Formula	Symmetry	Case	Functional	Remark	Surface energy [J m-2]	measured
PdNi(11-20) slab	P-6m2, #187	film 9.3 angstroms in thickness	EAM (force field)	-	1.73	-
PtCoO2 delafossite(11-20) slab	-	film 4.2 angstroms in thickness	DFT (PBEsol)	-	1.88	-
strontium boride(311) slab	Pm-3m, #221	film 5.0 angstroms in thickness	PET-OMAD-S (machine-learned potential)	-	2.25	-
SnBi(001) slab	Cmce, #64	film 6.5 angstroms in thickness	DFT (r2SCAN)	doubtful: it includes the strain energy of another functional's geometry	0.26	-
RuNiAl2(110) slab	P4/mmm, #123	film 4.2 angstroms in thickness	DFT (LDA)	doubtful: it includes the strain energy of another functional's geometry	2.60	-
tetragonal hafnium(IV) oxide(100) slab	-	film 5.4 angstroms in thickness	rVV10	doubtful: it includes the strain energy of another functional's geometry	2.10	-
beryllium(11-20) slab	P63/mmc, #194	film 10.2 angstroms in thickness	DFT (PBE)	-	2.08	Be (hcp, P63/mmc): mean surface energy = 1 J/m²
WC-type ZrS	P-6m2	(11-20) surface, 3.5 Å film	PET-OMat-S (machine-learned potential)	-	1.24	-